a-SiO2 (4.1 OH/nm²), etch step (*O)2SiF2 + CH2F2(g) → (*O)SiF3 + *OCH2F (CH2F2 breaking the Si-O back bond; once the site has reacted with 1 HF), at the Si that starts bonded to F at 1.57, F at 1.58, O at 1.60 and O at 1.61 Å, whose 1.61 Å bond breaks, 1.45 nm² cell
functional: transition-state theory on r²SCAN+rVV10
remark: this method missed its lab check on barriers; one patch of a glass that a learned potential made; one site of one small amorphous model; the surface is metastable, as it has a lower form
log10 of the reaction rate per free site in s⁻¹ from the gas phase at 1 Torr and 25 °C: -29.7
log10 of the reaction rate per free site in s⁻¹ from the gas phase at 1 Torr and 250 °C: -16.4
log10 of the reaction rate per free site in s⁻¹ from the gas phase at 1 Torr and 600 °C: -9.1
log10 of the rate constant in s⁻¹ for passage from the adsorbed state through the TS at 25 °C: -26.4
log10 of the rate constant in s⁻¹ for passage from the adsorbed state through the TS at 250 °C: -10.2
log10 of the rate constant in s⁻¹ for passage from the adsorbed state through the TS at 600 °C: -1.5

H-covered Si(110) with one adatom bound to each topmost Si, etch step (*Si)(*SiH)2SiCl + H2O(g) → (*Si)(*SiH)SiCl(OH) + *SiH2 (H2O breaking the Si-Si chain bond), 1.25 nm² cell
functional: transition-state theory on RPBE//r²SCAN+rVV10
remark: r2SCAN+rVV10 missed its lab check on barriers
log10 of the reaction rate per free site in s⁻¹ from the gas phase at 1 Torr and 25 °C: -41.6
log10 of the reaction rate per free site in s⁻¹ from the gas phase at 1 Torr and 250 °C: -22.7
log10 of the reaction rate per free site in s⁻¹ from the gas phase at 1 Torr and 600 °C: -12.4